orthorhombic FeVS2F2 (Pmm2) was studied in SCAN (remark: doubtful: it includes the strain energy of another functional's geometry), where its formation energy equals -1.50 eV per atom. trigonal GaAuSe2 (P3m1) (on the lattice of AuInSe2) was studied in DFT (PBE), where its mean distance to the nearest neighbour equals 2.551 Å and its mean distance from the Ga site to its 4 nearest neighbours equals 2.629 Å. A nanosheet of WSe2 was studied in Stillinger-Weber (force field) (remark: without LO-TO splitting), where its highest zone-center phonon frequency equals 363 cm⁻¹. In experiments on unstrained TiO2 (anatase, I41/amd), the electron mass is 1 m_e (single crystal). cubic TiO2 (Fd-3m) (-1.5% biaxial strain in the (110) plane) was studied in DFT (PBE), where its mean electron effective mass equals 0.91 electron masses.